First-principles data

pre-reaction complex for the gas-phase abstraction reaction Al(C2H5)3 + O → Al(C2H4)(C2H5)2 + OH, triplet by ωB97M-V//ωB97X-D3(BJ) (remark: not checked against measurements) -> ΔH(298 K) relative to separated reactants -196.4 kJ mol⁻¹
amorphous InZnO_x (In/Zn = 2/1), O atom (bonded to 4 In; 3.27 Å from the defect) at an O vacancy holding one H (charge +1; as H on metal; the missing O was bonded to 2 In and 2 Zn; nearest metals Zn at 2.2 Å, Zn at 2.3 Å, In at 2.3 Å, In at 2.6 Å and In at 3.0 Å) by r2SCAN (remark: not checked against measurements; a learned potential made the glass; without the cell's charged background, about 0.2 eV higher per unit of positive charge; with the core hole its sign may differ) -> initial-state O 1s core-level shift (CLS) from the mean O binding energy in the defect-free film -0.23 eV, defect-induced initial-state shift in the O 1s binding energy of the same atom 0.00 eV